Simulation summary

crystal	space group	case	theory	remark	result	experiment
Ta3Nb2C4N	C2/m, monoclinic	-	DFT (r2SCAN)	-	magnetization M 0.00 Bohr magnetons per atom	-
Pd3Pb2Sb	P63/mmc	-	DFT (r2SCAN)	-	volume 21.6 Å3/atom	-
ScSbTe3	R3m, rhombohedral	temperature: 300	r2SCAN+rVV10	-	r2SCAN Boltzmann-transport lattice thermal conductivity κl along the best-conducting direction at 300 K 3.47 W/m·K; isotopically pure average lattice thermal conductivity at 300 K (r2SCAN, BTE) 2.72 W/m·K; four-phonon scattering fraction for heat-carrying modes at 300 K from the Boltzmann transport equation with r2SCAN 7.9 %; κ-weighted median phonon MFP (r2SCAN, BTE, 300 K) 25.8 nm; BTE-calculated LTC along the a axis at 300 K using r2SCAN 3.47 W/m·K; BTE-calculated b-direction phonon thermal conductivity κph at 300 K in r2SCAN 3.47 W/m·K	-
Ca2SnO4	Pbam, orthorhombic	-	DFT (r2SCAN)	-	calculated band gap Eg 3.52 eV	band gap 5.05 eV
ZnIn2HfN4	Pmn2_1, orthorhombic	(110) face	r2SCAN+rVV10	-	surface formation energy 1.56 J/m2	-
TlYTe4	P4/nbm, tetragonal	-	r2SCAN+rVV10	-	bulk elastic modulus 37 GPa	-
RbAuZn	P-3m1, trigonal	(10-13) face	DFT (r2SCAN)	-	surface formation energy 0.40 J/m2	-
Tb4Sc3Se7	R-3m, rhombohedral	-	DFT (r2SCAN)	4f levels left out	calculated band gap Eg 0.00 eV	-
CsWO3	Pm-3m, cubic	-	DFT (r2SCAN)	-	transparency bandwidth above the lowest plasmon energy 1.10 eV; bandwidth of hyperbolic dispersion 0.00 eV; CIE 1976 a,b chroma 73; CIELAB lightness 45; a* value 72; color coordinate b* 14	-
antiperovskite Ca3SnO	-	gap: own, wavelength: 365, period: 100, width: 30, height: 150	Meep, on r2SCAN with the gap of VASP's r2SCAN	-	extinction ratio of the wire grid at 365 nm 29.7 dB; WGP transmittance at 365 nm 65 %	-
VO(PO4)	C2	-	DFT (r2SCAN)	-	G 46 GPa; Young's modulus of elasticity 103 GPa	-
Pa2Te	P4/nmm	-	r2SCAN+D4	-	formation energy from the elements -0.35 eV/atom	-